DFT results

Formula; Symmetry; Functional; Remark; Result
CsNdCdTe₃; Cmcm; HSE06 hybrid DFT; 4f levels left out; calculated band gap 2.14 eV
CuZnNiF₆; P4₂nm; r2SCAN+U; -; mean electron effective mass 4.00 electron masses
Ca₂MgNi₂; Immm; r2SCAN meta-GGA; -; "mean Bader basin volume (Ca) 15.2 Å³; mean Bader basin volume (Mg) 11.9 Å³; mean Bader basin volume (Ni) 31.1 Å³"
Rb₃ZrSe₃; C2/m; r2SCAN+rVV10; -; "electrons per atom (filled shells, Rb 4p) 6.0; band centre from the valence band top (filled shells, Rb 4p) -12.74 eV; electrons per atom (filled shells, Zr 4d) 3.0; electrons per atom (filled shells, Se 4p) 5.0; band centre from the valence band top (filled shells, Se 4p) -3.35 eV"